According to DFT (PBEsol), W4GaGe (P4/mmm) has a calculated band gap of 0.0 eV.